Computed values

According to r²SCAN+rVV10, the reaction Zn-O + HF → Zn-F + H-O of one molecule with one Zn-O bond in amorphous InGaZnO4 (at one 2 Å bond picked for a low transition state, with the attacked Zn bonded to 4 O, and the leaving O to 1 Ga, 2 Zn and 1 In at angles of 111°, 120° and 122° to the bond) (remark: a learned potential made the glass; other bonds change too; the molecule falls apart with no barrier) has a ZPE-corrected minus uncorrected reaction energy (both measured from the free gas and the empty glass) of 0.09 eV.